tetragonal SrAg2Si2 in I4/mmm, no. 139
functional: DFT (r2SCAN)
remark: without LO-TO splitting
highest Γ-point phonon frequency: 403 cm-1